{"compound": "amorphous SiO2 with 4.1 OH per nm²", "system": "reaction AcOH → OAc* + H* (by O-H scission, opening one of the surface's Si-O bonds; AcOH = acetic acid), 1.45 nm² cell, gas at 10 Pa", "method": "transition-state theory on optB88-vdW//r²SCAN+rVV10", "remark": "r2SCAN+rVV10 missed its lab check on sticking probabilities; a lower path may exist; one patch of a glass that a learned potential made; the product can fall back, so it assumes a further step that takes 1 s; the slab has a lower form; with estimated vibrations", "common logarithm of the net per-site reaction rate in s⁻¹ at 150 °C, competition from other reactions ignored": -5.7, "common logarithm of the net per-site reaction rate in s⁻¹ at 250 °C, competition from other reactions ignored": -6.5, "common logarithm of the net per-site reaction rate in s⁻¹ at 350 °C, competition from other reactions ignored": -7.8, "common logarithm of the net per-site reaction rate in s⁻¹ at 450 °C, competition from other reactions ignored": -8.7}